Calculated properties

Task: estimate the HSE06 result for neutral bismuth on the magnesium site (Bi<sub>Mg</sub>) in Mg<sub>3</sub>Rh<sub>3</sub>Bi intermetallic (R-3m) (supercell of 28 atoms).
Answer: density of states within about 0.4 eV of the Fermi level 0.407 states/eV per atom

Q: What does HSE06 give for Mg<sub>5</sub>GaSn intermetallic (P4/mmm)?
A: The density of states within about 0.4 eV of the Fermi level is 0.253 states/eV per atom.

Task: estimate the r²SCAN result for V<sub>3</sub>PdCu intermetallic (I4mm).
Answer: density of states within about 0.4 eV of the Fermi level 0.872 states/eV per atom

Q: What does HSE06 give for a neutral scandium monovacancy (V<sub>Sc</sub>) in MgSc<sub>2</sub>Pd<sub>3</sub> intermetallic (P4/mmm) (supercell of 24 atoms)?
A: The density of states within about 0.4 eV of the Fermi level is 0.457 states/eV per atom.